First-principles data

| Crystal | Case | Theory | Remark | Result |
|---|---|---|---|---|
| clean TiN(100) surface | reaction [C6H6N]* + Mo(MeCp)(CO)2(NO) → [C6H6N]Mo(MeCp)(CO)(NO)* + CO (Mo(MeCp)(CO)2(NO) = dicarbonyl(methylcyclopentadienyl)(nitrosyl)molybdenum) at a full inhibitor layer of aniline (bound by aniline → C6H6N* + ½ H2; 4.5 per nm²), less one molecule per cell,, 1.78 nm² cell | optB88-vdW//r2SCAN+rVV10 | not checked against measurements; from a constrained structure, not a true saddle; its electronic state is in doubt | activation barrier (from the adsorbed state) 1.68 eV |
| a-HfO2 slab with 6.7 surface OH per nm² | reaction O-H* + HfCpCl3 → O-HfCl3* + CpH (HfCpCl3 = trichloro(cyclopentadienyl)hafnium) at a full inhibitor layer of butanethiol (bound by BuSH + OH* → C4H9S* + H2O; 3.3 per nm²), less one molecule per cell,, 1.19 nm² cell, gas at 10 Pa | transition-state theory on r2SCAN+rVV10 | not checked against measurements; one patch of a glass that a learned potential made; with estimated vibrations | log10 of the net rate per site in s⁻¹, ignoring competing reactions (150 °C) -5.8; log10 of the net rate per site in s⁻¹, ignoring competing reactions (250 °C) -2.5; log10 of the net rate per site in s⁻¹, ignoring competing reactions (350 °C) -2.0 |
| clean tungsten (110) surface | reaction Ru(tmm)(CO)3 → Ru(tmm)(CO)2* + CO* (Ru(tmm)(CO)3 = tricarbonyl(trimethylenemethane)ruthenium) at a full inhibitor layer of aniline (bound by aniline → C6H6N* + ½ H2; 2.7 per nm²), 1.48 nm² cell | optB88-vdW//r2SCAN+rVV10 | not checked against measurements | transition-state energy (relative to the separated reactants) -0.19 eV; activation barrier (from the adsorbed state) 0.63 eV; shift of the transition-state energy by the inhibitor (inhibited less uninhibited surface, each at its best site) 4.37 eV; reaction energy (from the separated reactants to the adsorbed products) -1.10 eV |
| (101) face of α-cristobalite (SiO2) bearing 4.9 silicon–hydrogen bonds per square nanometer | reaction Mo(PhEt)2 → Mo(PhEt)* + PhEt (Mo(PhEt)2 = bis(ethylbenzene)molybdenum), 1.63 nm² cell, gas at 10 Pa | transition-state theory on ωB97M-V//r2SCAN+rVV10 | r2SCAN+rVV10 missed its lab check on sticking probabilities; a lower path may exist; from a constrained structure, not a true saddle; with estimated vibrations | Arrhenius activation energy of the reaction from the adsorbed state (250 °C) 2.39 eV; log10 of the rate constant of the reaction from the adsorbed state in s⁻¹ (250 °C) -9.2; log10 of the reaction probability per collision (250 °C) -21.5 |
| clean ruthenium (10-10) surface | reaction HfCl4 → HfCl3* + Cl* at a full inhibitor layer of (dimethylamino)trimethylsilane (bound by SiMe3(NMe2) → SiC5H14N* + ½ H2; 2.2 per nm²), 0.92 nm² cell, gas at 10 Pa | transition-state theory on optB88-vdW//r2SCAN+rVV10 | not checked against measurements; from a constrained structure, not a true saddle; its electronic state is in doubt; r2SCAN+rVV10's magnetism here may be an artefact; the rate leaves out the wait in a deeper state, so may be far too fast; the top may be a constrained point on the way into the layer; with estimated vibrations | log10 of the net rate per site in s⁻¹, ignoring competing reactions (150 °C) 3.9; log10 of the net rate per site in s⁻¹, ignoring competing reactions (250 °C) 3.2; log10 of the net rate per site in s⁻¹, ignoring competing reactions (350 °C) 1.3 |
| bare Cu(111) | reaction [C4H9S]* + RuCpEt(CO)2 → Et* + [C4H9S]Ru(C5H5)(CO)2 (RuCpEt(CO)2 = dicarbonyl(cyclopentadienyl)(ethyl)ruthenium) at a full inhibitor layer of butanethiol (bound by BuSH → C4H9S* + ½ H2; 6.1 per nm²), 1.48 nm² cell, gas at 10 Pa | transition-state theory on optB88-vdW//r2SCAN+rVV10 | not checked against measurements; a surface atom is drawn up, over an unknown barrier; an inhibitor lifts off the surface, over an unknown barrier; from a constrained structure, not a true saddle; with estimated vibrations | log10 of the rate constant of the reaction from the adsorbed state in s⁻¹ (250 °C) -31.2 |